[GGA-PBEsol] iron cobalt nickel boride Fe₄CoNi₃B₄ in Amm2, no. 38: mean separation ⟨d⟩ between iron and its 15 closest neighbors = 2.448 angstrom
[GGA-PBEsol] iron cobalt nickel boride Fe₂Co₃Ni₃B₄ in Amm2, no. 38: mean separation ⟨d⟩ between iron and its 15 closest neighbors = 2.445 angstrom